Simulation summary

r2SCAN+rVV10 predicts that a 2D form of monoclinic SnGeS2Se2 [P21/m] (3 layers) (remark: doubtful) has an ionization potential of 6.45 eV.
DFT-HSE06 gives a rhombohedral SrMgAuAg(11-20) slab [R3m] (11.7 Å film) an average DOS within approximately ±0.2 eV of the Fermi level of 0.340 states/eV per atom.
AM05 predicts that selenium on the phosphorus site (3-fold site) in hexagonal VNiP [P-62m] (1 in 9) (remark: doubtful: it includes the strain energy of another functional's geometry) has an energy of substitution of 1.96 eV.
r2SCAN+rVV10 gives a neutral Mn vacancy (site 2 of 2) in K2Mn3S4 [P2/c] (36-atom cell, from the pure elements) (remark: not the ground state) a ΔEf of 2.18 eV.
DFT-PBEsol predicts that orthorhombic Ta3Nb3W4Mo4 [Cmmm] has a polycrystalline longitudinal sound velocity of 5.236 km/s, a polycrystalline transverse sound velocity of 2.671 km/s and a Debye temperature ΘD from the average sound velocity of 351.6 K.
DFT-HSE06 gives monoclinic Co3TlInO8 [Cm] (remark: doubtful) a calculated band gap of 1.06 eV.
HSE12 gives the (010) surface of Ag2Cr2SiS6 [C2/m] (15.4 Å film) (remark: not the ground state) a CBM depth below vacuum of 4.07 eV.
LAK gives neutral tantalum on the vanadium site (5-fold site) in hexagonal Ta3V7Ge6 [P-62m] (32-atom cell) an average DOS within approximately ±0.4 eV of the Fermi level of 0.573 states/eV per atom.
DFT-PBEsol predicts that triclinic ordered Sn0.125Ge0.3125Si0.5625 [P1] has a calculated HOMO-LUMO gap of 0.107 eV.
r2SCAN+D3(BJ) gives a 2D form of tetragonal NbF4 [I4/mmm] (3 layers) an average nearest-neighbor distance of 1.936 Å, a height difference Δz between the highest and lowest atoms of 11.62 Å and an average layer spacing d_avg of 3.959 Å.
DFT-PBEsol gives a rhombohedral Ag4In(0001) slab [R-3m] (11.7 Å film) (remark: doubtful) an average DOS within approximately ±0.2 eV of the Fermi level of 0.376 states/eV per atom.
DFT-r2SCAN gives Mg substituting for Cd (site 3 of 6) in Cd6S2Se3Te [P3m1] (1 in 24) a calculated largest eigenvalue gap in the neighborhood of the Fermi level of 0.338 eV and a calculated HOMO-LUMO gap of 0.338 eV.